Calculated properties

formula, symmetry, case, functional, remark, result, experiment
Ag2ZnSnS4 (silver zinc tin sulfide), No. 121, -, HSE, -, calculated maximum gap around the Fermi energy 1.389 eV; calculated ε(lowest unoccupied) − ε(highest occupied) 1.389 eV, -
CdVO3, No. 62, "neutral missing O atom (Va_O) (1-fold site), cell size N_atoms = 40", HSE, -, calculated maximum gap around the Fermi energy 1.823 eV; calculated ε(lowest unoccupied) − ε(highest occupied) 1.823 eV; M_tot per cell 8 μ_B; maximum atom-resolved spin moment 0.940 μ_B, -
SrLu2O4 (strontium lutetium oxide), No. 63, "substitutional In impurity at the Sr site (In_Sr), 1-in-4 replacement", r2SCAN+rVV10, -, calculated maximum gap around the Fermi energy 1.531 eV; calculated ε(lowest unoccupied) − ε(highest occupied) 0.413 eV, -
CaCoS2O8, No. 12, "neutral missing O atom (v_O) (site 2 of 3), cell size N_atoms = 36", r2SCAN0, -, calculated maximum gap around the Fermi energy 6.284 eV; calculated ε(lowest unoccupied) − ε(highest occupied) 6.284 eV; M_tot per cell 9 μ_B; maximum atom-resolved spin moment 2.735 μ_B, -
ordered CdS0.25Te0.75, No. 38, "substitutional As impurity at the S site (As_S), 1-in-4 replacement", HSE, -, calculated maximum gap around the Fermi energy 1.048 eV; calculated ε(lowest unoccupied) − ε(highest occupied) 0.000 eV, -
W2SSeTe2, No. 156, "neutral missing Se atom (v_Se), cell size N_atoms = 24", TPSSh, doubtful, calculated maximum gap around the Fermi energy 0.249 eV; calculated ε(lowest unoccupied) − ε(highest occupied) 0.249 eV, -
In3Ga3SSe5, -, "Zn substituting for Ga (next to 1 In, 2 S and 1 Se) in a sheet, 1 in 9", HSE, -, calculated maximum gap around the Fermi energy 1.404 eV; calculated ε(lowest unoccupied) − ε(highest occupied) 0.860 eV; M_tot per cell 1 μ_B; maximum atom-resolved spin moment 0.203 μ_B, -
Rb2CdCl2Br2, No. 139, "substitutional I impurity at the Br site (I_Br), 1-in-10 replacement", DD-r2SCANH, -, calculated maximum gap around the Fermi energy 5.584 eV; calculated ε(lowest unoccupied) − ε(highest occupied) 5.584 eV, -
AgNCO, No. 148, "substitutional P impurity at the N site (P_N), 1-in-6 replacement", GW (G0W0@r2SCAN), -, calculated maximum gap around the Fermi energy 2.619 eV; calculated ε(lowest unoccupied) − ε(highest occupied) 2.619 eV, -
LiTiIrSi, No. 216, "substitutional Mg impurity at the Li site (Mg_Li), 1-in-16 replacement", GGA-PBEsol, "doubtful: the moment doesn't fit the electron count, so bands are partly filled on this k-mesh", calculated maximum gap around the Fermi energy 0.929 eV; calculated ε(lowest unoccupied) − ε(highest occupied) 0.000 eV, -
Al7NAs6, No. 146, "substitutional Hg impurity at the Al site (Hg_Al) (site 1 of 3), 1-in-21 replacement", HSE, -, calculated maximum gap around the Fermi energy 1.901 eV; calculated ε(lowest unoccupied) − ε(highest occupied) 0.000 eV, -
MnNiF6, R-3, "Sn substituting for Mn, 1 in 4", HSE, -, calculated maximum gap around the Fermi energy 3.448 eV; calculated ε(lowest unoccupied) − ε(highest occupied) 3.448 eV; M_tot per cell 17 μ_B; maximum atom-resolved spin moment 2.956 μ_B, -
CaRuO4, No. 141, -, GGA-PBEsol, -, calculated maximum gap around the Fermi energy 0.502 eV; calculated ε(lowest unoccupied) − ε(highest occupied) 0.502 eV, -
MgZnGa4O8, C2/m, -, HISS, -, calculated maximum gap around the Fermi energy 4.740 eV; calculated ε(lowest unoccupied) − ε(highest occupied) 4.740 eV, "Zn0.5Mg0.5Ga2O4 (alloy, spinel, Fd-3m): optical gap 4.75 eV (single crystal, 298 K, direct, from α² extrapolation, optical absorption)"
M'-gadolinium tantalate, -, "substitutional Sc impurity at the Gd site (Sc_Gd), 1-in-4 replacement", HSE, -, calculated maximum gap around the Fermi energy 5.642 eV; calculated ε(lowest unoccupied) − ε(highest occupied) 5.642 eV; M_tot per cell 21 μ_B; maximum atom-resolved spin moment 6.842 μ_B, -
Ga4Al2P3Sb3, Pm, "B substituting for Ga (next to 1 P and 3 Sb), 1 in 8", HSE, -, calculated maximum gap around the Fermi energy 0.669 eV; calculated ε(lowest unoccupied) − ε(highest occupied) 0.669 eV, -
R-phase bismuth ferrite, -, "substitutional Hf impurity at the Bi site (Hf_Bi), 1-in-6 replacement", HSE, -, calculated maximum gap around the Fermi energy 1.489 eV; calculated ε(lowest unoccupied) − ε(highest occupied) 1.131 eV; M_tot per cell 1 μ_B; maximum atom-resolved spin moment 4.076 μ_B, -
KInCl3, R-3, -, HSE, -, calculated maximum gap around the Fermi energy 3.315 eV; calculated ε(lowest unoccupied) − ε(highest occupied) 3.315 eV, -
Ga5Al3Se5S3, P3m1, "I substituting for S (site 2 of 3), 11.1% I", TASK, -, calculated maximum gap around the Fermi energy 1.739 eV; calculated ε(lowest unoccupied) − ε(highest occupied) 0.000 eV, -
CuFeI4, C2, -, HSE, -, calculated maximum gap around the Fermi energy 1.819 eV; calculated ε(lowest unoccupied) − ε(highest occupied) 1.819 eV; maximum atom-resolved spin moment 3.775 μ_B, -
ordered Ge0.9375Si0.0625, No. 42, -, SCAN, -, calculated maximum gap around the Fermi energy 0.326 eV; calculated ε(lowest unoccupied) − ε(highest occupied) 0.326 eV, -
Be2SnGeAs4, No. 82, "substitutional Si impurity at the Ge site (Si_Ge), 1-in-4 replacement", HSE, -, calculated maximum gap around the Fermi energy 1.361 eV; calculated ε(lowest unoccupied) − ε(highest occupied) 1.361 eV, -
SrPt4P6, C2/c, "Si substituting for P (site 3 of 3), 1 in 24", HSE, -, calculated maximum gap around the Fermi energy 0.591 eV; calculated ε(lowest unoccupied) − ε(highest occupied) 0.000 eV, -
Sc3InAl3N7, No. 8, "substitutional Mg impurity at the Sc site (Mg_Sc) (site 3 of 3), 1-in-9 replacement", HSE, -, calculated maximum gap around the Fermi energy 2.813 eV; calculated ε(lowest unoccupied) − ε(highest occupied) 0.000 eV, -